Compound & Space group & System & Theory & Result \\
\hline
Ge$_3$O$_4$ & P4$_2$/mbc & - & r2SCAN meta-GGA & density 5.119 g cm⁻³; avg. NN distance r$_{NN}$ 1.918 angstrom; a-axis lattice constant 8.040 angstrom; cell parameter along the c axis 5.658 angstrom; average nearest-neighbor distance around Ge (CN = 3) 1.952 angstrom \\
Ga$_3$In$_3$P$_5$As & P3m1 & neutral P antisite on the Ga site (P$_{\mathrm{Ga}}$) (site 2 of 3), vs. pure elements, 36 atoms/cell & PET-OMat-S (machine-learned potential) & formation energy 2.26 eV \\